Simulation summary

ωB97M-V//ωB97X-D3(BJ) run on gaseous Ti(NCO)3, name: tris(isocyanato)titanium (remark: not checked against measurements) finished: adiabatic electron affinity Eea = 2.21 eV
harmonic transition-state theory on rev-vdW-DF2 run on reaction CH3C* → CH3* + C* on Si-terminated hexagonal MoSi2(10-11) (remark: this method missed its lab check on barriers) finished: log10(kf/s⁻¹) at 200 °C = -7.3, log10(kf/s⁻¹) at 300 °C = -3.7, log10(kf/s⁻¹) at 400 °C = -1.2, log10 of the reverse reaction rate per site in s⁻¹ at unit coverages and 300 °C = -5.1